First-principles data

compound  space group  system  experimental value  theory  calculated VBM–CBM gap [eV]
MgSe  F-43m  on the lattice of MgPo  unstrained MgSe (zinc blende, F-43m): band gap 4.05 eV (300 K)  DD-RSH-CAM  2.89